1. the aqueous reaction HCl + Ge(OH)3(NHGe(OH)3) → Ge(OH)3(NH2) + GeCl(OH)3, undissociated molecules at 1 mol/L in pure water, no explicit solvent: ωB97M-V/C-PCM//B3LYP-D4 (remark: checked against only a few measurements) Gibbs free energy change for the reaction at 25 °C -44.9 kJ mol⁻¹
2. dissociative electron attachment to gas-phase SnCl2(AsH3) producing SnCl2⁻ and AsH3: ωB97M-V//ωB97X-D3(BJ) (remark: not checked against measurements) 0 K thermochemical limit for the reaction -1.28 eV